Calculated properties

According to HSE06, Zr6Ag3Al2In [Cmmm] has a cell volume per atom of 19.9 Å^3/atom.
At the optB88-vdW level, BeHg3S4 [P-43m] shows a cell volume per atom of 23.1 Å^3/atom.